GaRhZr (P-62m), (10-10) facet, 18.7 Å slab by DFT (PBEsol) → density of electronic states g(E) within roughly 0.2 eV on either side of the Fermi level 0.648 states/eV per atom
SnZnAg2STe3 (Cm), I substituting for Te (I_Te) (site 2 of 2), sublattice concentration 1/12 by r2SCAN+D3(BJ)-ATM (remark: doubtful: it includes the strain energy of another functional's geometry) → substitution energy E_sub -0.1 eV